Task: estimate the DFT-r2SCAN result for Mn2Co3Si (P6_3/mmc, #194).
Answer: volume 12 Å³/atom

Task: estimate the DFT-HSE06 result for Cu3VTe2Se2 (Cmm2).
Answer: calculated smallest valence-to-conduction band separation at the same k-point 1.56 eV and calculated fundamental gap including spin–orbit effects 1.18 eV

Q: What does r2SCAN+rVV10 give for the (111) surface of Ti3Sn (Pm-3m)?
A: The work function Φ is 4.4 eV.

Q: What does r2SCAN+rVV10 give for the Cd4GeSe6(11-2) surface (Cc, #9)?
A: The surface energy σ is 0.5 J m⁻².

Q: What does DFT-r2SCAN give for K3BiO3 (I-43m, #217)?
A: The B_0 is 29 GPa.

Task: estimate the DFT-r2SCAN result for a neutral O vacancy in ZrGe2O6 (P42/mnm) (O-rich).
Answer: E_form 4.7 eV

Q: What does RPBE give for the PtCd2In(10-13) surface (P6_3/mmc, #194) (remark: perhaps lowered by a distortion)?
A: The surface energy σ is 0.6 J m⁻².

Task: estimate the r2SCAN+rVV10 result for HgIn4Te3 (P2/c).
Answer: volume 29 Å³/atom